HSE06@PBE gives the (11-20) face of CsICl2 [R-3m] (12.0 Å thick film) a calculated min. direct gap of 3.486 eV.
revPBE gives BaPb2Ti3O9 [P3m1] a hole effective mass mh* harmonically averaged over directions of 1.586 m₀.
GGA-PBE gives Zn at the B position in In2BAs3 [P3m1] (ε_biaxial = +3%, strain plane (0001) in the ordered-cell basis, doping level 1/4) (remark: doubtful: the cells may differ in a second way, such as a distortion that only some of them made, so their differences needn't come from the stated change) an average DOS within approximately ±0.4 eV of the Fermi level of 0.190 states/eV per atom.
DFT-LDA gives the (010) face of Li2ScBiS4 [C2/m] (9.4 Å thick film) an ionisation energy of 5.13 eV.
WC gives the (010) surface of Sb4Se3Te3 [C2/m] (4.1 Å film) an EA of 3.30 eV.
GGA-PBEsol predicts that the (110) surface of AgSe [F-43m] (10.3 Å film) has an average DOS within approximately ±0.2 eV of the Fermi level of 0.870 states/eV per atom.
GGA-PBEsol gives Ti3SiO8 [Immm] an average volume per atom of 9.7 Å^3/atom.
MACE-MPA-0 (machine-learned potential) gives Ga3As2Sb [Imm2] an average volume per atom of 25.6 Å^3/atom.
SCAN predicts that Sn at the Ti position in ordered Hf0.5Zr0.25Ti0.25N [P2/m] (1 of 4 replaced) (remark: doubtful: it includes the strain energy of another functional's geometry) has a substitution energy E_sub of 6.92 eV.
GGA-PBEsol predicts that Li4AlGa3O8 [P1] has a formation energy per atom of -2.28 eV/atom.
PBE+D3(BJ) gives Hf at the W position in ordered W0.5Mo0.5O2 [P-6m2] (1 of 4 replaced) an a-axis length of 2.866 Å, a c of 9.894 Å, a ⟨dNN⟩ (dopant site, 6-fold coordination) of 2.110 Å and a volume change per atom of 1.986 %.
PET-OMAD-S (machine-learned potential) predicts that Al6N3AsP2 [P31m] has an average volume per atom of 15.3 Å^3/atom.
GGA-PBE gives Na2CoFeF6 [C2/m] a calculated band gap of 0.00 eV.
DFT-LDA gives ordered ZnS0.5Se0.5 [P3m1] an average volume per atom of 20.6 Å^3/atom.
Experimentally, TiO2 (phase not stated) has a formation enthalpy of -944.7 kJ/mol (298 K). rSCAN gives TiO2 [P6_222] (remark: doubtful: it includes the strain energy of another functional's geometry) a formation energy per atom of -3.18 eV/atom.
RPBE gives a neutral V vacancy in beta-Mn2V2O7 [C2/m] (33-atom cell) (remark: not the ground state) a total spin magnetic moment of the cell of 25 μB and a highest spin magnetic moment among all atomic sites of 4.485 μB.